DFT results

| Formula | Case | Method | Remark | Result |
|---|---|---|---|---|
| pristine Si-N bond near the interface of nitrided SiO2 on the Si(110) substrate | 0.2 Å into the amorphous SiO2 from interface 1, total charge 0, reaction: Si-N + H2 → Si-H + H-N | HISS | one path at one site in one model; may include a change elsewhere in the stack; not checked against measurements | energy of the initial state relative to the neutral site alone and H2 in the gas 1.08 eV; energy of the transition state relative to the neutral site alone and H2 in the gas 2.28 eV; energy of the final state relative to the neutral site alone and H2 in the gas 0.21 eV |
| intact Al–O bond near the amorphous Al2O3/amorphous SiO2 interface | 0.1 Å into the amorphous Al2O3 from interface 2, total charge 0, reaction: Al-O + H2 → Al-H + H-O | HSE06 hybrid DFT | one path at one site in one model; the bonds that change differ from those named; not checked against measurements | energy of the initial state relative to the neutral site alone and H2 in the gas 0.59 eV; energy of the final state relative to the neutral site alone and H2 in the gas 1.28 eV |
| O vacancy close to the o-HfO2(100)/a-SiO2 heterointerface | 5.8 Å into the orthorhombic HfO2 from interface 1, total charge 0, reaction: among the atoms of the O vacancy + H2, a step that breaks Hf-H and forms Hf-H and Hf-H | r2SCAN+rVV10 | one path at one site in one model; the start was held apart, and is no minimum; not checked against measurements | energy of the initial state relative to the neutral site alone and H2 in the gas -0.56 eV |